First-principles data

CrVMoTaC2 (space group P4mm), -2% uniaxial strain along [110] by MS-PBEl => average volume per atom 11.3 Å^3/atom
CuNiTe (space group F-43m) by HSE06 => calculated energy band gap 0.00 eV
CuAuCs4As2 (space group C2/m), at 6 GPa by HSE06 => calculated energy band gap 1.23 eV
BaAg2Br8 (space group I422) by PBEsol => lowest q = 0 optical phonon frequency ν_opt (minus sign if imaginary) 33.71 cm-1
W2Nb2O11 (space group R-3m) by DD-r2SCANH => calculated energy band gap 4.65 eV
ZnPb3STe2Se (space group Pm), +1.2% uniaxial strain along [001] by HSE06 => maximum distance from S to its first-shell neighbors 2.813 angstrom, mean lateral strain ε_lat -0.347 %
Sc3YAl8 (space group P3m1) by PET-OMat-S (machine-learned potential) => G_Hill 64.96 GPa, VRH Young's modulus 154.9 GPa, C11 176.1 GPa, C12 35.41 GPa, C13 43.30 GPa, C33 158.3 GPa
MnHfF6 (space group R-3), on the lattice of MnTiF6 by PBEsol => maximum local spin moment 4.340 μ_B